Calculations on La2RuC [Immm] with r²SCAN+rVV10 yield a La 5d PDOS at EF (states/eV/La atom) of 0.66, a La 4f PDOS at EF (states/eV/La atom) of 0.073, a Ru 4d PDOS at EF (states/eV/Ru atom) of 0.69 and a C 2p PDOS at EF (states/eV/C atom) of 0.25.
Calculations on ordered Ba₀.₅Sr₀.₅RuSi [P4mm, no. 99] with r²SCAN+rVV10 yield a Ba 5d PDOS at EF (states/eV/Ba atom) of 0.47, a Sr 4d PDOS at EF (states/eV/Sr atom) of 0.34, a Ru 4d PDOS at EF (states/eV/Ru atom) of 0.43 and a Si 3p PDOS at EF (states/eV/Si atom) of 0.28.
With r²SCAN+rVV10, we obtain for CsCoUS₃ [Cmcm, no. 63] a Co 3d PDOS at EF (states/eV/Co atom) of 0.17, a U 6d PDOS at EF (states/eV/U atom) of 0.12, a U 5f PDOS at EF (states/eV/U atom) of 1.10 and a S 3p PDOS at EF (states/eV/S atom) of 0.042.
With r2SCAN meta-GGA, we obtain for CoPt6Cu [Fm-3m] a Co 3d PDOS at EF (states/eV/Co atom) of 0.56, a Pt 5d PDOS at EF (states/eV/Pt atom) of 0.84 and a Cu 3d PDOS at EF (states/eV/Cu atom) of 0.32.
Calculations on LaCeZn₂As₂O₂ [P4mm, no. 99] with r2SCAN meta-GGA yield a La 5d PDOS at EF (states/eV/La atom) of 0.002, a La 4f PDOS at EF (states/eV/La atom) of 0.001, a Ce 5d PDOS at EF (states/eV/Ce atom) of 0.005, a Ce 4f PDOS at EF (states/eV/Ce atom) of 0.29, a Zn 3d PDOS at EF (states/eV/Zn atom) of 0.00 and an As 4s PDOS at EF (states/eV/As atom) of 0.00.
With r2SCAN meta-GGA, we obtain for Ti5VNi4 [Pmma] a Ti 3d PDOS at EF (states/eV/Ti atom) of 1.03, a V 3d PDOS at EF (states/eV/V atom) of 0.72 and a Ni 3d PDOS at EF (states/eV/Ni atom) of 0.48.
With r2SCAN meta-GGA, we obtain for Ca₃Pt₆Si₂ [Im3̄m, no. 229] a Ca 3d PDOS at EF (states/eV/Ca atom) of 0.17, a Pt 5d PDOS at EF (states/eV/Pt atom) of 0.19 and a Si 3p PDOS at EF (states/eV/Si atom) of 0.37.
With r²SCAN+rVV10, we obtain for BaSrMgPd [R3m, no. 160] a Ba 5d PDOS at EF (states/eV/Ba atom) of 0.58, a Sr 4d PDOS at EF (states/eV/Sr atom) of 0.48 and a Pd 4d PDOS at EF (states/eV/Pd atom) of 0.074.